Computed values

According to SevenNet-0 (machine-learned potential), zirconium orthogermanate (P4/nbm, tetragonal) has a minimum optical phonon frequency ω_min at the Γ point (imaginary modes negative) of 129.8 cm^-1.